First-principles data

Q: What does HSE06 give for the Zr-La pair (ZrAl–LaAl) in sapphire (aluminum(III) oxide) (charge +2, spin 1/2, about C1 symmetry, nucleus: O with 3 Al at 1.87 to 1.94 Å, 1 O at 2.09 Å and 1 La at 2.21 Å, 2.09 Å from the atom with the most spin)?
A: The l = 1 component of the spin population in the atom's PAW sphere is 0.321 electrons.